Simulation summary

Mo(100)|CaO|MnO|MgO at −0.3% strain was studied in r2SCAN, where its surface work function equals 2.52 eV, its E_order equals 59.0 meV, its film force per width F/w equals -2.91 N/m and its interfacial separation energy equals 1.92 J/m^2.